Computed values

Calculations on CaY3H6 (space group R-3m) with r2SCAN meta-GGA yield an incompressibility of 61 GPa.
With r2SCAN meta-GGA, we obtain for Mn4Ga3Ge (space group P4/mmm) an incompressibility of 95 GPa.
Calculations on SnReCl6 (space group P-3) with r2SCAN+rVV10 yield an incompressibility of 14 GPa.
Calculations on FePd2Au (space group P4/mmm) with r2SCAN meta-GGA yield an incompressibility of 170 GPa.
Calculations on rubidium auride oxide (space group Pnma) with r2SCAN meta-GGA yield an incompressibility of 14 GPa.
Calculations on CdInBiTe (space group P2/m) with r2SCAN+rVV10 yield an incompressibility of 27 GPa.
With r2SCAN+rVV10, we obtain for ReBrCl3 (space group Pbca) an incompressibility of 16 GPa.
With r2SCAN meta-GGA, we obtain for LiMgHfNbO6 (space group R3) an incompressibility of 147 GPa.